Calculated properties

| Crystal | Space group | Case | Method | Remark | Result |
|---|---|---|---|---|---|
| thermal ALD of Ni2Si on Ni-terminated δ-Ni2Si(100) (axes b < a < c) from NiCp2, then SiCl4, then H2 | - | doses: 10 Pa for 2 s then 100 Pa for 10 s then 100 Pa for 10 s, with 5 s purges | a mean-field microkinetic model on rev-vdW-DF2 (worse than guessing on published processes) | this model missed its lab check; the model has no sink for the precursor's carbon, so any that stays limits growth; no growth of Ni2Si, with solid C favoured; that may be false, as this functional puts deposition too far uphill; not yet steady | net growth per cycle of nickel at a deposition temperature of 100 °C 0.00 atoms/nm²; net growth per cycle of silicon at a deposition temperature of 100 °C 0.00 atoms/nm² |
| gaseous AsH2(NHMe)⁺ | - | doublet, cation of: (methylamino)arsine | ωB97X-D3(BJ) | - | centre-to-ligand As–H distance 1.508 Å; interatomic distance d(As-N) 1.818 Å; bond angle ∠(H–As–H) 102 degrees; angle H-As-N 98 degrees |
| hydroxylated monoclinic HfO2(-111), with 2.3 terminal OH and 2.3 bridging OH per nm² | - | band of the bend of OH bonded to two Hf (the lower in wavenumber of 2 such; 2 modes per cell) at the reacting site before the step OH* + EtSH → SEt* + H2O, 1.3 nm² cell | r2SCAN+rVV10 | not checked against measurements | IIR per cell (E ⊥ surface) 59 km/mol |
| 2H-aluminium nitride | - | defect pair of an Y atom occupying an Al lattice site and an Al vacancy (YAl–VAl), net magnetization 2 μB (q = +1), 3 μB (q = 0), metastable geometry for q = 0 | r2SCAN | the same atoms are lower as another defect; a lower electronic state was found | configuration coordinate displacement ΔQ for the +1/0 transition 2.21 amu^½ Å; maximum displacement of any atom between the q = +1 and q = 0 geometries 0.24 Å |
| InF3(01-12) | - | reaction In(NMe2)2* + F* + Ga(NMe2)3(g) → In(NMe2)3* + GaF(NMe2)2(g) at a top In atom (originally bonded to 6 F), 1.17 nm² cell | RPBE//r2SCAN+rVV10 | not checked against measurements; a state may be metastable | ligand-uptake reaction energy 0.01 eV |
| bare α-Al2O3(0001) | - | surface Al atom (bonded to 3 O, and to Cl of the adsorbate; 0.6 Å above the adsorbate-free surface's top heavy atom; one of 2 alike) beside reacted SiH2Cl2 (split into SiH2 (on O) and 2 × Cl (on Al)), coverage 0.73 per nm² | r2SCAN ΔSCF on r2SCAN+rVV10 geometries | its lab check passed, but had no case like this; its calibration, in a metal, may not carry over; other products may be lower | Al 2p3/2 core ionization energy (relative to the vacuum level of the surface with no adsorbate, calibrated using one experimental peak) 78.47 eV |
| indium gallium zinc oxide | P2/m | Li atom occupying a Zn lattice site (LiZn), Ga and Zn ordered in rows, charge 0, spin 1/2, about C1 symmetry, nucleus: O with 1 Ga at 1.91 Å, 1 Li at 2.03 Å and 1 Zn at 2.03 Å, with the most spin | HSE06 | - | ¹⁷O A-tensor eigenvalue of smallest magnitude 75.5 MHz; principal component of A(¹⁷O) with the second-largest magnitude 77.2 MHz; largest-magnitude principal value of the ¹⁷O hyperfine tensor -304 MHz; core-polarisation term of the isotropic ¹⁷O HFCC 109 MHz |
| reaction Ru(CH3C(O)CHC(CH2)O)(acac)(CO)2* → Ru(acac)(CO)2* + CH3C(O)CHC(CH2)O* on Ru(10-15) | - | acac: acetylacetonate | RPBE//rev-vdW-DF2 | the barrier may be far too high, as the path may not begin at the reactant's lowest pose | reaction barrier measured from the adsorbed reactant 0.34 eV |